Simulation summary

| Compound | Symmetry | Theory | Density [g/cm³] | Energy above competing phases [meV/atom] | Cohesive energy [eV/atom] | States at Fermi level [per eV per atom] |
|---|---|---|---|---|---|---|
| BaNi2Ge2 | I4/mmm | r2SCAN+rVV10 | 6.66 | 30 | 4.53 | 0.53 |